Computed values

## pristine (1̄11) facet of m-HfO₂, C atom (bonded to H, 2 C and Co; one of 5 alike) of intact adsorbed CoCp(CO)2, surface coverage 0.76 nm⁻²
HSE06 ΔSCF on r2SCAN+rVV10 geometries results
remark: its lab check passed, but had no case like this
binding energy E_b of the carbon 1s level with respect to the vacuum level of the surface without adsorbates (calibrated to one measured line): 289.73 eV